Simulation summary

crystal & space group & system & method & remark & calculated band gap [eV] \\
\hline
ordered In$_{0.25}$Ga$_{0.25}$Al$_{0.5}$N & I$\bar{4}$2m, No. 121 & sheared by +6.75% between the [100] and [001] axes & HSE06@PBE & - & 2.79 \\
Sc$_{5}$AlN$_{6}$ & R3, No. 146 & - & PBE & - & 0.81 \\
CoAgC2 & Amm2 & on the lattice of CoAgB2 & LDA & - & 0.00 \\
MnFeCo & P3m1, No. 156 & +2.4% [11$\bar{2}$0] uniaxial strain, lateral dimensions fixed & vdW-DF-cx & doubtful & 0.00 \\
Sb$_{2}$ScAlO$_{6}$ & Pmm2, No. 25 & - & rev-vdW-DF2 & - & 0.86 \\
ScInSiGeO$_{7}$ & P1, No. 1 & - & r²SCAN0 & - & 6.29 \\
Y$_{2}$Pb$_{2}$O$_{7}$ & Fd$\bar{3}$m, No. 227 & - & r²SCAN & - & 0.00 \\
MgCuP & Pnma & +2% biaxial strain in the (100) plane & r²SCAN+rVV10 & - & 0.30 \\
NaMgAs & P4/nmm, No. 129 & -1.5% [100] uniaxial strain, lateral dimensions fixed & GW (G0W0@PBE) & - & 1.87 \\
Co$_{3}$Pt$_{2}$Ni$_{3}$ & P4mm, No. 99 & - & r²SCAN & - & 0.00 \\
KLaTiNbO6 & F-43m & -0.8% uniaxial strain along [111] & PBE & - & 0.00 \\
Mg2CdZnO4 & Pm & +1% biaxial strain in the (001) plane & PBE0@PBE & - & 3.50 \\
ordered Sn$_{1.5}$Ge$_{1.5}$P$_{4}$ & R$\bar{3}$m, No. 166 & - & PBEsol & - & 0.00 \\
SnSi2 & I4/mmm & -1.5% biaxial strain in the (110) plane & AM05 & - & 0.00 \\
Ge2STe & Pm & -1.6% biaxial strain in the (001) plane & r²SCAN & doubtful: so small a gap may close between the k-points & 0.03 \\
MgZn5O6 & P3m1 & - & PBEsol & - & 1.17 \\